Q: What does DFT-PBEsol give for Al1 Ga1 K2 S4 (space group C2) (remark: doubtful)?
A: The direction-averaged hole mass m_h (harmonic mean) is 2.385 mₑ.